Within LDA, a (10-10) thin film of ditantalum carbide (ca. 8 Å thick, outermost tantalum exchanged for vanadium) is found to have a calculated energy gap of 0.00 eV.

Al2BN3 in No. 38 was studied in HSE06@PBE, where its calculated energy gap equals 3.64 eV.

zinc-blende InP in F-43m was studied in PBEsol, where its calculated energy gap equals 0.57 eV. In experiments on it, the band gap is 1.34 eV (298 K).

β-nickel monoaluminide(110) (18.4-Å-thick slab) was studied in PBE, where its calculated energy gap equals 0.00 eV. Experiment gives bulk NiAl (CsCl structure, Pm-3m) a band gap of 0 eV (metallic, no gap).